DFT results

According to r2SCANh, Sr7Pb2Ta2N6 (space group C2) has a calculated minimum vertical gap between the valence and conduction bands of 0.95 eV, a calculated band gap including spin-orbit coupling of 0.76 eV, a D_calc of 6.09 g/cm3 and a ΔE vs. competing phases of 51 meV per atom.
At the the study of a defect (r2SCAN, against HSE06's band edges) level, an interstitial H atom (H_{i}) in BeGaAsTe (space group No. 160) shows a defect formation energy (DFE) with EF at the center of the band gap, under defect-favoring growth conditions of 2.01 eV.
According to HSE06, MgBe3Te4 (space group I-42m) has a calculated E_gap of 2.76 eV.
At the r2SCAN, against HSE06's band edges level, a Na dopant on a Sr site (Na_{Sr}) in strontium gallium tantalate (Sr2GaTaO6) (space group No. 87) shows a donor transition level below the conduction band minimum of 5.19 eV, a dopant acceptor level above the VBM of 0.66 eV and an energy separation between the deepest defect level and the nearest band edge of 0.66 eV.
At the HSE06 level, Sm6ReO12 (space group No. 148) (remark: 4f levels left out) shows a calculated E_gap of 1.65 eV.
According to r2SCAN, KSc2Hf4B10O2 (space group No. 187) has an enthalpy of formation of -1.36 eV atom⁻¹.
At the r2SCAN level, the (10-11) facet of MoBe2 (space group No. 194) shows an E_surf of 3.22 J/m^2.
According to r2SCAN, Li4Ba2CaSi2N6 (space group No. 12) has a bulk modulus K of 92 GPa.
According to HSE06, Li2YSiN3 (space group No. 12) has a calculated minimum vertical gap between the valence and conduction bands of 3.69 eV and a calculated band gap including spin-orbit coupling of 3.58 eV.
At the PBEsol level, Sc3SbAs (space group No. 129) shows a shear modulus of 42 GPa and an elastic modulus (E) of 107 GPa.
At the r2SCAN level, TiWN2 (space group No. 194) shows a shear modulus of 218 GPa and an elastic modulus (E) of 537 GPa.
At the r2SCAN level, FeCo3 (space group No. 221) shows a bulk modulus K of 202 GPa.